DFT results

orthorhombic Cu2CdPbS2Se2 (space group Fmm2) by r²SCAN (remark: without LO-TO splitting) -> highest phonon wavenumber at q = 0 (without LO–TO splitting) 273 cm⁻¹
orthorhombic SiO2 (space group Ibam) by PET-MAD-S 1.6 (machine-learned potential) -> lowest q = 0 optical phonon frequency ν_opt (minus sign if imaginary) -51.05 cm⁻¹
trigonal AlB2P3 (space group P3m1), external pressure of 10 GPa by mTASK -> theoretical energy gap 0.00 eV
PbTe (space group P63/mmc) by r²SCAN -> Hill shear modulus 21.70 GPa, aggregate Young's modulus Y (VRH) 55.42 GPa, elastic constant C11 57.18 GPa, elastic constant C12 27.97 GPa, elastic constant C13 33.07 GPa [experiment: PbTe (Fm-3m): shear modulus = 21.1 GPa (300 K, from measured sound speeds, ultrasonic pulse-echo), Young's modulus = 54.1 GPa (300 K, ultrasonic pulse-echo)]
Al2Se2Te (space group I41md), at 4 GPa by r²SCAN -> unit-cell parameter a 7.069 angstrom, c lattice constant 10.27 angstrom, D_calc 4.394 g/cc, avg. NN distance rNN 2.408 angstrom, min. Te–1NN distance 2.551 angstrom, d_max from Te to its first coordination shell 2.551 angstrom
wurtzite CdSe, biaxial ε∥ = +0.8%, (11-20) plane by r²SCAN -> total energy per atom referenced to zero strain 0.628 meV/atom, mean biaxial stress (tension positive) 0.566 GPa
TiGaN2 (space group P4/mmm) by PBEsol -> atomic volume 9.6 Å3/atom
cubic MnIr7 (space group Fm-3m) by HSE06 (remark: not the ground state) -> theoretical energy gap 0.00 eV
trigonal RbZnInBr6 (space group P312) by optPBE-vdW -> theoretical smallest direct gap 2.491 eV
monoclinic RbNaMgO2 (space group C2/c) by PBEsol (remark: without LO-TO splitting) -> highest phonon wavenumber at q = 0 (without LO–TO splitting) 556 cm⁻¹
monoclinic BaAg2TiF8 (space group P2/m), biaxial ε∥ = -1.5%, (100) plane by r²SCAN -> atomic volume 15.4 Å3/atom
trigonal BaSr2ZnSi2O8 (space group P-3m1), biaxial ε∥ = -1.5%, (11-20) plane by PBEsol -> atomic volume 12.8 Å3/atom
tetragonal NbPdGe (space group I4/mmm) by MACE-MPA-0 (machine-learned potential) -> bulk modulus B0 178 GPa
Hg3ZnTe4 (space group Pm), -3.6% uniaxial strain along [100] by PBE0-1/3 -> theoretical smallest direct gap 1.668 eV
rhombohedral CoI3 (space group R-3), external pressure of 4.5 GPa by HSE06 -> theoretical energy gap 1.18 eV
cubic MgScCuZn (space group F-43m) by RPA@r2SCAN -> E_form -0.24 eV atom⁻¹